First-principles data

Calculations on Gd3RuO6 (Ia-3) with DFT-r2SCAN (remark: the magnetic order is undecided) yield a net moment of 0.60 μB per atom. Calculations on NaMgAs (P4/nmm) with DFT-r2SCAN yield an energy of formation of -0.79 eV per atom. Calculations on Sc3N (P63/mmc) with DFT-r2SCAN yield a density of 3.40 g/cm³, a cohesive energy of 5.26 eV/atom and a states at Fermi level of 0.535 per eV per atom. Calculations on ordered BiTe0.5Se2.5 (P1) with r2SCAN+rVV10 yield a net moment of 0.00 μB per atom. Calculations on YFe2OsB2 (R-3m) with DFT-r2SCAN yield an energy of formation of -0.33 eV per atom. Calculations on YInW2N6 (C2/c) with DFT-r2SCAN yield a density of 7.49 g/cm³, an energy above competing phases of 47 meV/atom and a cohesive energy of 5.84 eV/atom. Calculations on Zr2TiO6 (P-1) with DFT-r2SCAN yield a computed band gap of 3.66 eV. With r2SCAN+rVV10, we obtain for Au2Ir2Te5 (R3m) an energy of formation of -0.08 eV per atom. Calculations on MgAu3Al5 (Imm2) with DFT-r2SCAN yield an energy of formation of -0.47 eV per atom. Calculations on Fe17O24 (Pm) with r2SCAN+U yield a net moment of 0.34 μB per atom. Calculations on Au3AlO4 (Cccm) with DFT-r2SCAN yield a density of 9.63 g/cm³, an energy above competing phases of 94 meV/atom and a cohesive energy of 4.17 eV/atom. Calculations on HfW4C5 (R-3m) with a learned potential, quasi-harmonic to first order, on a structure that the potential relaxed and DFT didn't yield a thermal expansion along c at 300 K by a learned potential of 3.3 10⁻⁶/K. With r2SCAN+U+rVV10, we obtain for CuAl2O4 (P42/mcm) a net moment of 0.00 μB per atom. With DFT-r2SCAN, we obtain for Zn3TiO5 (Pmn21) a net moment of 0.00 μB per atom. With DFT-r2SCAN, we obtain for ordered Zr0.5Ti0.5Mn2 (P63mc) a computed band gap of 0.00 eV. Calculations on CuCo2Se2 (P-4m2) (double counting: fixed, bands: pbesol, kelvin: 600) with PBEsol+DMFT at 600 K with a fixed double counting yield a magnetic ions' share of the states at the poorer edge of the gap by DMFT, taken as 0 if there is no gap or a wide band sets it of 0.00 %. With r2SCANh, we obtain for Na2CoAlO4 (P2/m) an energy of formation of -2.22 eV per atom. With r2SCAN+U, we obtain for AgCoF5 (C2/c) a largest atomic moment of 3.05 μB, a magnetisation of 0.00 T and a lead of parallel spins over the best other order of -27 meV per magnetic atom. Calculations on the GeO2(110) surface (I4/m) with DFT-r2SCAN yield a surface energy of 0.57 J/m². Calculations on Ba3Gd2O7 (I4/mmm) with DFT-r2SCAN yield an energy of formation of -2.91 eV per atom. Calculations on Yb8CoBi3N3 (P4/mmm) with r2SCAN+rVV10 yield a density of 11.24 g/cm³, an energy above competing phases of 97 meV/atom, a cohesive energy of 4.15 eV/atom and a states at Fermi level of 0.93 per eV per atom. Calculations on Ca2CuTaO6 (P21/c) with DFT-r2SCAN yield a largest atomic moment of 1.02 μB, a magnetisation of 0.00 T and a lead of parallel spins over the best other order of -48 meV per magnetic atom. With G₀W₀@r2SCAN, we obtain for Li3PO4 (Pnma) a computed excess of the least direct gap over the band gap by G0W0, before the exciton of 0.00 eV. Calculations on corundum-type Ti2O3 with DFT-r2SCAN yield a shear modulus of 97 GPa and a Young's modulus of 256 GPa. When it is measured, the shear modulus is 94.5 GPa.